rev-vdW-DF2 run on unmodified cobalt (0001), ordered monolayer of the phosphonic acid C8H19O3P (R-PO(OH)2 → RPO3H* + ½ H2, R = octyl), molecular coverage 3.81 nm⁻², 1 per periodic cell (remark: not checked against measurements; uncertain by about 0.2 μB) finished: change in the ferromagnetic slab's spin moment on coating = 0.1 μB per molecule